With RPBE//r2SCAN+rVV10, we obtain for the etch step (*CH2)2(*O)SiF + H2O(g) → (*CH2)(*O)SiF(OH) + *CH3 (H2O breaking the Si-C back bond; CH2 in place of two of the site's O neighbours) on α-cristobalite SiO2(101) with 4.9 single silanols per nm² (1.63 nm² cell) (remark: not checked against measurements) a ΔE_ads before reaction (negative if bound) of -0.29 eV and an energy of the product relative to the separated reactants of 0.28 eV.
Calculations on the etch step Cl2(g) → Cl (on its neighbour Si) + Cl (on the site's own Si), with the surface's Si-Si (the named bond) parted (the first reaction of Cl2 near the Si-Si dimer bond of (*Si)2(*SiH)SiH) on silicon (100)-(2×1) with a single hydrogen on each dimer atom (1.18 nm² cell) with rev-vdW-DF2//r2SCAN+rVV10 (remark: not checked against measurements) yield a ΔE_ads before reaction (negative if bound) of -0.20 eV and an energy of the product relative to the separated reactants of -3.24 eV.